bare TiN(100), reaction HBpin → B(pin)* + H* (HBpin = pinacolborane), 1.16 nm² cell by r2SCAN+rVV10 -> Bader charge of the reacting Ti atom at the transition state 1.81 e, Bader charge of the reacting B atom at the transition state 2.31 e, Bader charge of the reacting H atom at the transition state -0.54 e
Al in Fm-3m, N-S pair (interstitial N and S off-centre on a vacant Al site), 108-site supercell, 4.54 Å apart, sharing no host neighbours, N beside 4 Al, S beside 3 Al by RPBE on rescaled r2SCAN geometries (remark: not checked against measurements; takes r2SCAN's k-mesh correction, which is too large for this functional; may include binding to the vacancy beside S; may not be converged with the k-mesh) -> binding energy (positive for attraction) 0.094 eV
α-cristobalite SiO2(101) with a single-silanol density of 4.9 nm⁻², band of the skeletal bend at Mo bonded to five C and O (mixed with the skeletal bend at C bonded to Mo and O; one mode per cell) at the reacting site after the step Mo(CO)6 → Mo(CO)5* + CO, 1.6 nm² cell by PBEsol (remark: not checked against measurements; the product may have lower forms; rough, from few k-points) -> in-plane infrared intensity I_x + I_y per cell 9.1 km/mol
(Mg, Sn)-codoped w-GaN with Mg on 25% and Sn on 25% of cation sites, stress-free, one quasi-random Ga24Mg12Sn12N48 cell by r2SCAN+rVV10 -> mean net Bader charge of Ga 1.65 e, mean net Bader charge of Mg 1.70 e, mean net Bader charge of Sn 2.00 e, mean net Bader charge of N -1.75 e
Si3Ge in the P-4m2 structure with 4.17% N occupancy of the Si sublattice (1.5×10²¹ cm⁻³), ordered alloy, periodic array of neutral dopants, site beside 4 Si, at the undoped r2SCAN lattice, site symmetry m, no spin-orbit coupling by TASK on r2SCAN geometries (remark: not checked against measurements; another form is close in energy, and other methods may prefer it) -> CBM weight on N 0.1 %, energy of the minority-spin conduction band edge relative to the majority-spin edge 0.040 eV
HfF4(100) facet, reaction Hf(CF3COO)* + F* + CF3COOH(g) → Hf(CF3COO)2* + HF(g) at a top Hf atom (originally bonded to 6 F), 1.52 nm² cell by ωB97M-V//r2SCAN+rVV10 (remark: not checked against measurements) -> reaction energy of the ligand uptake step -0.59 eV
ZnO (zinc oxide), P_O, charge 0, spin 1/2, about C1 symmetry, nucleus: P with 4 Zn at 2.26 to 2.29 Å, part of the defect and with the most spin by HSE06 (remark: the isotropic part lacks core polarization) -> eigenvalue of A(³¹P) closest to zero -195 MHz, ³¹P A-tensor principal component of second-largest magnitude -196 MHz, ³¹P HFC A_zz (principal value of largest magnitude) 454 MHz
(Zn, Zr)-codoped w-GaN with Zn on 16.7% and Zr on 16.7% of cation sites, stress-free, one quasi-random Ga32Zn8Zr8N48 cell by r2SCAN (remark: the same calculation in r2SCAN+rVV10 missed its lab check) -> high-frequency dielectric constant perpendicular to the c axis 6.08, optical dielectric constant along the c-axis 6.24